First-principles data

crystal	case	theory	remark	quadrupole coupling C_Q of ⁶⁷Zn [MHz]
amorphous Ga-Zn oxide (Ga:Zn = 1:2)	Zn atom (bonded to 4 O at 1.93 to 2.08 Å), defect-free, quenched sample 6	HSE06 on r2SCAN geometries	such values missed their lab check; a learned potential made the glass	24.9
amorphous In-Zn-O with In:Zn = 5:1	Zn atom (bonded to 5 O; 2.13 Å from the defect) at an O vacancy (charge +2; the missing O was bonded to 3 In and 1 Zn; nearest metals Zn at 2.1 Å, In at 2.4 Å, In at 2.5 Å, In at 2.6 Å and In at 3.1 Å)	LAK on r2SCAN geometries	such values missed their lab check; a learned potential made the glass	-37.7